Simulation summary

MgVOsIr in #51 by r²SCAN → elastic shear modulus 119 GPa, tensile modulus 301 GPa
NaSr4SnSe2S2 in #13 by r²SCAN → elastic shear modulus 26 GPa, tensile modulus 64 GPa
YNiGe in #194 by r²SCAN → elastic shear modulus 42 GPa, tensile modulus 110 GPa
HfVSi2 in Pbam by r²SCAN → elastic shear modulus 118 GPa, tensile modulus 285 GPa